Computed values

| Crystal | Symmetry | System | Method | Remark | Result |
|---|---|---|---|---|---|
| Al | Fm-3m, No. 225 | in biaxial tension in (111), equal strains in the plane, free along its normal | r²SCAN | - | stiffness of the softest long-wavelength acoustic wave (at 10% biaxial strain) 10.0 GPa |
| SiO₂ (amorphous, 4.1 surface OH per nm²) | - | C atom (in a molecule with no bond to the surface; bonded to 3 H and C; one of 2 alike) of intact adsorbed 3-hexyne, coverage 0.69 per nm² | PBEsol ΔSCF on r2SCAN+rVV10 geometries | not checked against measurements; one small patch, and a learned potential made the glass; the surface is metastable, as it has a lower form | core-level C 1s binding-energy shift (relative to C bonded to 3 H and C in gaseous hexyne) -0.38 eV |
| Si(110) with H termination away from the reaction site | - | reaction Si2H6(g) → SiH3* + SiH3* (dissociative adsorption) at two top atoms that surface each other across a trough (bare Si and bare Si), 1.25 nm² cell | transition-state theory on RPBE//r2SCAN+rVV10 | r2SCAN+rVV10 missed its lab check on barriers; a barrierless path may exist | log10 of the rate of crossing the barrier in s⁻¹ (from the gas at 1 Torr, per free site, 400 °C) -5.1; log10 of the rate of crossing the barrier in s⁻¹ (from the gas at 1 Torr, per free site, 600 °C) -3.3; log10 of the rate of crossing the barrier in s⁻¹ (from the gas at 1 Torr, per free site, 800 °C) -2.1; log10 of the rate of crossing the barrier in s⁻¹ (from the gas at 1 Torr, per free site, 1000 °C) -1.3 |
| S vacancy with added 2 F near the interface of amorphous SiO2 on monolayer MoS2 | - | 1.5 Å into the monolayer MoS2 from interface 1 | TASK | one site in one model; a metastable level in HSE06; the same calculation in HSE06 missed its lab check | transition level above valence band of monolayer MoS2 (+2/+1) 0.06 eV |
| HfZrO4 | P21 | In on Zr's site, an ordered alloy, in the growth that favours it most, with chemical potentials relative to the elements of -2.98 eV for In and -9.04 eV for Zr | r2SCAN with HSE06 band edges | not checked against measurements | formation energy with Fermi level at valence band top (charge +1) 1.22 eV; formation energy with Fermi level at valence band top (charge -1) 2.78 eV; formation energy with Fermi level in mid gap -0.08 eV |
| NH₃ adsorbate on the clean (111) surface of gold | - | coverage 0.86 per nm², intact | r2SCAN+rVV10 | the real surface's reconstruction is left out | deformation energy of the surface 0.03 eV; deformation energy of the adsorbate 0.01 eV; interaction energy of the deformed adsorbate and surface -0.71 eV; nonlocal dispersion term of the adsorption energy -0.18 eV; zero-point energy change on adsorption 0.08 eV; highest harmonic wavenumber of the adsorbate 3590 cm-1 |
| second transition state in the aqueous cleavage of the Si-Si bond of SiH-Si under the dimer of a nine-atom cage cut from Si(100) and capped with H (a cluster model of silicon) by OH⁻ | - | 3 further explicit waters, etchant at 1 mol/L, associative path; at this point: Si-Si breaks | B3LYP-D4/C-PCM | - | Si-Si distance (bond to the leaving group) 3.049 Å; magnitude of the imaginary frequency 67 cm-1 |
| germanium (100) surface in the 2×1 reconstruction with one chlorine atom at each end of every dimer | - | etch step (*Ge)2(*GeCl)GeCl + HF(g) → (*Ge)2(*GeCl)GeF + HCl(g) (HF replacing Cl), 1.28 nm² cell | transition-state theory on HSE06-D3(BJ)//r2SCAN+rVV10 with a CCSD(T) cluster correction | r2SCAN+rVV10 missed its lab check on barriers | log10 of the rate of crossing the barrier in s⁻¹ (from the gas at 1 Torr, per free site, 25 °C) -14.3; log10 of the rate of crossing the barrier in s⁻¹ (from the gas at 1 Torr, per free site, 250 °C) -7.0; log10 of the rate of crossing the barrier in s⁻¹ (from the gas at 1 Torr, per free site, 600 °C) -3.0; log10 of the rate constant of crossing the barrier in s⁻¹ (from the adsorbed state, 25 °C) -7.1 |
| GeSi₃ | P-4m2, No. 115 | In at the Ge position (InGe), an ordered alloy | DD-RSH-CAM | - | distance from the In atom to its nearest neighbour, Si (charge 0) 2.52 Å; displacement of the In atom from the lattice site (charge 0) 0.03 Å; distance from the In atom to its nearest neighbour, Si (charge -1) 2.52 Å; displacement of the In atom from the lattice site (charge -1) 0.01 Å |
| reaction Mo((CH3)3CN)2(N(CH3)2)* → Mo((CH3)3CN)2* + N(CH3)2* on Mo(321) | - | - | optB88-vdW//rev-vdW-DF2 | the same calculation in rev-vdW-DF2 missed its lab check | activation barrier from the adsorbed reactant 0.61 eV |
| reaction [NbOF₂(OH)₂(H₂O)]⁻ + HF ⇌ [NbOF₃(OH)(H₂O)]⁻ + H₂O in aqueous solution | - | - | PBE0-D3(BJ)/SMD//B3LYP-D4 with 12 explicit outer waters | not checked against measurements, and ωB97M-V/SMD's mean absolute error on binding constants is 1.8 log units | log10 of the equilibrium constant at 25 °C 3.9 |
| gas-phase reaction Fe(CO)4(PEt3) → Fe(CO)3(PEt3) + CO | - | - | a collision-limit estimate on r2SCAN-D4//PBE0-D3(BJ) | not checked against measurements; the functionals disagree widely; a ground state's spin is unsure | log10 of an upper bound on the high-pressure rate constant in s⁻¹ (200 °C) -2.9; log10 of an upper bound on the high-pressure rate constant in s⁻¹ (300 °C) 1.1; log10 of an upper bound on the high-pressure rate constant in s⁻¹ (400 °C) 3.9 |
| Cl at an interstitial site in amorphous In-Ga oxide (In:Ga = 1:1 at. ratio) | - | at a site where it rests at charge -1 as a chloride ion, with Cl bonded to Ga at 2.52 Å, In at 2.70 Å, In at 2.80 Å, Fermi level at the conduction band minimum, against ½Cl2 | r²SCAN | a learned potential made the glass; not checked against measurements; one site in one model | formation energy (charge -1) 0.33 eV |
| breaking of the Ge-Si bond in a cluster model of SiGe, Ge(OH)₃-SiH₃, on reaction with HF in the aqueous phase | - | 3 further explicit waters, etchant at 1 mol/L, an alternative to the lowest path found, associative path | ωB97M-V/SMD//B3LYP-D4 | this method missed its lab check; ωB97M-V's barriers for Ge and SiGe are far above those from measured etch rates | Gibbs energy barrier at 25 °C (largest rise from the reactants or any minimum reached first) 172.4 kJ/mol |
| amorphous Si₃N₄, surface groups: 4.3 NH₂/nm² + 4.3 NH/nm² | - | reaction [C4H7O2]* + Ru(EtCp)2 → EtCp* + [C4H7O2]Ru(EtCp) (Ru(EtCp)2 = bis(ethylcyclopentadienyl)ruthenium) at a full inhibitor layer of butanoic acid (bound by nPrCOOH + NH2* → C4H7O2* + NH3; 4.3 per nm²), 1.16 nm² cell | HSE06-D3(BJ)//r2SCAN+rVV10 | not checked against measurements; from a constrained structure, not a true saddle; its edge-sharing tetrahedra may be unusually reactive; one patch of a glass that a learned potential made; the slab has a lower form | transition-state energy (relative to the separated reactants) 7.86 eV; activation barrier (from the adsorbed state) 8.68 eV |
| Al-terminated CsCl-type NiAl(210) with a flat, clean surface | - | primitive surface cell | r²SCAN | - | relaxation of the top interlayer spacing (negative if it contracts) 9.9 % |
| polar o-HfO₂ with 6.25% of the cations replaced by Lu and 1.56% of the O sites left vacant as compensation | - | (001) film at 0% biaxial strain, one quasi-random Hf30Lu2O63 cell | r2SCAN+rVV10 | not checked against measurements | calculated band gap (counting any defect levels) 3.81 eV |
| aqueous half-reaction [Cu(C2H3N3)(H2O)5]²⁺ + e⁻ ⇌ [Cu(C2H3N3)(H2O)2]⁺ + 3 H2O | - | ligand, in any protonation state: 1,2,3-triazole | ωB97M-V/SMD//B3LYP-D4 with 12 explicit outer waters | the method's mean absolute error on like measurements is 0.19 V | standard reduction potential vs SHE 0.27 V |
| free pair of neutral nitrogen and zirconium atoms | - | lowest electronic state found, spin-unrestricted | scalar-relativistic r2SCAN | - | net number of unpaired spins (0.45 Å apart) 3; net number of unpaired spins (0.5 Å apart) 3; net number of unpaired spins (0.6 Å apart) 3; net number of unpaired spins (0.7 Å apart) 3; net number of unpaired spins (0.8 Å apart) 3; net number of unpaired spins (0.9 Å apart) 1 |
| bare TiN(100) | - | ordered monolayer of the thiol C2H6S (R-SH → RS* + ½ H2, R = ethyl), 4.48 molecules per nm², 2 per cell | rev-vdW-DF2 | - | mean number of bonds to the surface 2 per molecule; mean bond length from the molecule's S to the surface's Ti 2.62 Å |
| a-TiO₂ with an OH site density of 4.1 sites/nm² | - | reaction O-H* + Ru(tmm)(CO)3 → O-Ru(CO)3(tmm·H)* (Ru(tmm)(CO)3 = tricarbonyl(trimethylenemethane)ruthenium) at a full inhibitor layer of (dimethylamino)trimethylsilane (bound by SiMe3(NMe2) + H* → SiC3H9* + C2H7N; 3.4 per nm²), less one molecule per cell,, 1.46 nm² cell, gas at 10 Pa | transition-state theory on rev-vdW-DF2//r2SCAN+rVV10 | not checked against measurements; one patch of a glass that a learned potential made; the product can fall back, so it assumes a further step that takes 1 s; with estimated vibrations | log10 of the net rate per site in s⁻¹, ignoring competing reactions (150 °C) -7.5; log10 of the net rate per site in s⁻¹, ignoring competing reactions (250 °C) -8.7; log10 of the net rate per site in s⁻¹, ignoring competing reactions (350 °C) -9.6 |
| the reaction (Cp)* → CHCHCHCHCH* on Si-terminated CoSi2(111) | - | - | rev-vdW-DF2 | not checked against measurements | reaction energy (each species adsorbed separately) -0.07 eV |
| gas-phase dissociation SiMeI⁺ → SiMe⁺ + I | - | - | ωB97M-V//ωB97X-D3(BJ) | not checked against measurements | dissociation energy at 0 K 1.55 eV |
| gaseous Nb(NtBu)(OH)2 | - | name: (tert-butylimido)dihydroxoniobium | ωB97M-V//ωB97X-D3(BJ) | - | Nb 4d share of the orbital emptied by vertical ionization 66 %; Nb 5s share of the orbital emptied by vertical ionization 25 %; share of the orbital emptied by vertical ionization that lies outside the free atoms' occupied shells 4 %; root-mean-square radius of the orbital emptied by vertical ionization 1.5 Å |